F_i near the a-Al2O3/a-InGaZnO4 interface, interface 2, 6.3 Å into a-InGaZnO4, charge +1: bonded to 2 In, charge -1: bonded to 2 In + 1 Zn by hybrid DFT (HSE06) (remark: one site in one model; a metastable level; includes a wider rearrangement of the stack; the defect moves or rebonds away from this site; not converged with the cell's size; its depth differs with its charge; this method missed its lab check) -> trap energy E_T − E_V for the 0/-1 transition, with respect to the a-InGaZnO4 valence band 0.78 eV, trap depth below the conduction band of amorphous InGaZnO4, 0/-1 transition 1.84 eV, trap energy E_T − E_V for the 0/-1 transition, with respect to the a-Al2O3 valence band 0.71 eV, trap depth below the conduction band of amorphous Al2O3, 0/-1 transition 4.72 eV
Ti adatom on single-layer 1T-ZrS2 by rev-vdW-DF2 (remark: the same calculation in r2SCAN+rVV10 missed its lab check on barriers; assumes that the spin changes freely along the path) -> adatom migration barrier for hopping in the most favourable direction 1.139 eV
(101) face of α-cristobalite (SiO2) bearing 4.9 single silanols (≡Si–OH) per square nanometre, reaction O-Si(SiCl3)Cl2* + iPrOH → O-Si(SiCl3)Cl(OiPr)* + HCl (co-reactant's ligand exchange; following O-H* + Si2Cl6 → O-Si(SiCl3)Cl2* + HCl; the grafted Si is bonded to one O of the surface; SiCl3 = trichlorosilyl), simulation box cross-sectional area: 1.63 nm2 by HSE06-D3(BJ)//r²SCAN+rVV10 with a CCSD(T) cluster correction (remark: r2SCAN+rVV10 missed its lab check on barriers; a higher saddle may lie on the way) -> barrier height ΔE‡ referenced to the adsorbed reactant state 0.71 eV, transition-state energy relative to the separated reactants -0.16 eV, reverse activation barrier E_a,r with respect to the adsorbed products 0.68 eV
ordered GeSe0.75S0.25 in P-1, triclinic, tungsten at an interstitial site, chemically ordered alloy by DD-RSH-CAM (remark: a lower state may be missing; a charge may not be stable; this method missed its lab check on levels) -> ZPL (e⁻ capture at q = +1) 0.73 eV